Q: What does HISS give for a Ga dangling bond with two Sb and one O back-bond near the Al2O3/Ga-terminated GaSb(001) interface (0.2 Å into the GaSb from interface 1, the upper cation-terminated (001) face of GaSb against Al2O3, total charge 0, reaction: Ga• + H2O → Ga-OH + H) (remark: one path at one site in one model; the released atom ends up bonded, not free; the products have a lower arrangement; not checked against measurements)?
A: The final-state energy relative to the isolated neutral dangling bond and gas-phase H2O is -0.30 eV.